With r2SCAN+rVV10, we obtain for the reaction Mo(PhEt)2 → C16H19Mo* + H* (by C-H scission; Mo(PhEt)2 = bis(ethylbenzene)molybdenum) at a full inhibitor layer of aniline (bound by aniline → C6H6N* + ½ H2; 2.0 per nm²) on bare W(110) slab (1.48 nm² cell) a Bader partial charge on the reacting W atom in the transition-state structure of 0.25 e, a Bader partial charge on the reacting C atom in the transition-state structure of -0.29 e and a Bader partial charge on the reacting H atom in the transition-state structure of -0.12 e. With vdW-DF2, we obtain for NO adsorbed on Ir(111), with a quarter layer of O in fcc hollows (2×2) (coverage 0.98 per nm², intact) a min. d(N–Ir), adsorbate N to surface Ir of 1.80 angstrom.